Simulation summary

With DFT-LDA, we obtain for TiSi2O6 in C222, no. 21 a directional harmonic mean hole mass ⟨1/mh*⟩⁻¹ of 2.056 m₀.
With DFT (PBE), we obtain for Ruddlesden–Popper Sr3Ti2O7 in I4/mmm a directional harmonic mean hole mass ⟨1/mh*⟩⁻¹ of 1.441 m₀.
With DFT (PBE), we obtain for Pb2HfSnO6 in P4mm, no. 99 a directional harmonic mean hole mass ⟨1/mh*⟩⁻¹ of 0.727 m₀.
Calculations on InGaAlP3 in P3m1, no. 156 (under +2.4% shear between [1-100] and [0001]) with DFT-LDA yield a directional harmonic mean hole mass ⟨1/mh*⟩⁻¹ of 0.246 m₀, an E(ε) − E(0) of 1.510 meV per atom and a shear stress of 0.943 GPa.